Simulation summary

| Formula | Space group | Case | Method | Result |
|---|---|---|---|---|
| Al$_5$Si (10$\bar{1}$0) surface | P$\bar{6}$2m | 8.4 Å thick film | r2SCAN | mean distance to the nearest neighbour 2.717 Å; distance between the film's outermost nuclei 6.932 Å; shortest distance between two atoms 2.695 Å |
| MoI$_3$ | Pmmn | neutral vacancy on the I sublattice ($\mathrm{V_{I}}$) (site 3 of 4), 32-atom simulation cell | HSE06 | calculated widest gap near the Fermi level 1.326 eV; calculated gap between filled and empty levels 1.326 eV; net spin moment of the cell 1 μB; largest spin moment on one atom 2.676 μB |